crystal & space group & theory & theoretical direct gap E$_g$^dir [eV] \\
\hline
CaMgCu2As2 & P21/m & HSE06 & 0.76 \\